Calculated properties

When AlNbO4 (aluminium niobate) (F-43m) is calculated with HSE06, the density is 2.176 g cm⁻³, the mean NN distance is 1.760 Å, the a-axis length is 8.249 Å and the avg. NN distance at the Nb site (4 neighbors) is 1.825 Å.
We ran r2SCAN on RuPt (Pm-3m) and found that its density is 16.68 g cm⁻³, its mean NN distance is 2.675 Å, its a-axis length is 3.089 Å and its avg. NN distance at the Pt site (8 neighbors) is 2.675 Å.
We ran r2SCAN on LiMgSb (P63mc) and found that its density is 3.480 g cm⁻³, its mean NN distance is 2.835 Å, its a-axis length is 4.658 Å, its unit-cell parameter c is 7.771 Å and its avg. NN distance at the Mg site (7 neighbors) is 3.039 Å.
We ran r2SCAN on Ag2LaCu (F-43m) and found that its density is 8.163 g cm⁻³, its mean NN distance is 3.023 Å, its a-axis length is 6.982 Å and its avg. NN distance at the Ag site (8 neighbors) is 3.023 Å.
We ran r2SCAN on LiYTe2 (R-3m) and found that its density is 5.029 g cm⁻³, its mean NN distance is 3.066 Å, its a-axis length is 4.348 Å, its unit-cell parameter c is 21.24 Å and its avg. NN distance at the Y site (6 neighbors) is 3.084 Å.
We ran r2SCAN on Zn3BiClI2 (Pm) and found that its density is 4.996 g cm⁻³, its mean NN distance is 2.577 Å, its a-axis length is 7.082 Å, its lattice parameter b is 4.447 Å, its unit-cell parameter c is 7.332 Å and its β (conventional cell) is 91.88 degrees.
When PbSi3 (P-4m2) is calculated with r2SCAN, the density is 4.971 g cm⁻³, the mean NN distance is 2.460 Å, the a-axis length is 4.070 Å, the unit-cell parameter c is 5.878 Å and the avg. NN distance at the Pb site (4 neighbors) is 2.625 Å.
We ran HSE06 on Na2Ga2TeSe3 (C2) and found that its density is 4.011 g cm⁻³, its mean NN distance is 2.556 Å, its a-axis length is 11.91 Å, its lattice parameter b is 6.654 Å, its unit-cell parameter c is 6.801 Å and its β (conventional cell) is 122.3 degrees.
When AuInSe2 (R-3m) is calculated with HSE06, the density is 7.043 g cm⁻³, the mean NN distance is 2.493 Å, the a-axis length is 4.089 Å, the unit-cell parameter c is 22.95 Å and the avg. NN distance at the In site (6 neighbors) is 2.754 Å.
We ran r2SCAN on V2WTi2 (R-3m) and found that its density is 8.432 g cm⁻³, its mean NN distance is 2.577 Å, its a-axis length is 4.445 Å, its unit-cell parameter c is 13.17 Å and its avg. NN distance at the Ti site (8 neighbors) is 2.712 Å.
We ran r2SCAN on AgIn2BiS2 (I-4m2) and found that its density is 5.863 g cm⁻³, its mean NN distance is 2.616 Å, its a-axis length is 4.380 Å, its unit-cell parameter c is 18.03 Å and its avg. NN distance at the Bi site (4 neighbors) is 2.844 Å.
We ran r2SCAN on TiTa2Ge2Si4 (C222) and found that its density is 8.320 g cm⁻³, its mean NN distance is 2.581 Å, its a-axis length is 4.799 Å, its lattice parameter b is 8.363 Å, its unit-cell parameter c is 6.636 Å and its avg. NN distance at the Ti site (10 neighbors) is 2.711 Å.
Experimentally, ScYO3 (perovskite, Pnma) has a density of 4.931 g/cm³ (from unit-cell volume). When ScYO3 (R-3) is calculated with r2SCAN, the density is 4.632 g cm⁻³, the mean NN distance is 2.112 Å, the a-axis length is 5.542 Å, the unit-cell parameter c is 14.71 Å and the avg. NN distance at the Y site (6 neighbors) is 2.286 Å.
We ran r2SCAN on Li2SrSnTe4 (I-42m) and found that its density is 4.683 g cm⁻³, its mean NN distance is 2.865 Å, its a-axis length is 7.666 Å, its unit-cell parameter c is 8.817 Å and its Te–neighbour distance averaged over the 3 closest atoms is 2.797 Å.
We ran r2SCAN on Hf2ZnGa3 (R-3m) and found that its density is 10.66 g cm⁻³, its mean NN distance is 2.720 Å, its a-axis length is 5.215 Å, its unit-cell parameter c is 12.53 Å and its avg. NN distance at the Hf site (16 neighbors) is 3.072 Å.
When Mg2Cd3Se3S2 (Cm) is calculated with PBEsol, the density is 4.416 g cm⁻³, the mean NN distance is 2.516 Å, the a-axis length is 13.89 Å, the lattice parameter b is 4.191 Å, the unit-cell parameter c is 10.22 Å and the β (conventional cell) is 119.8 degrees.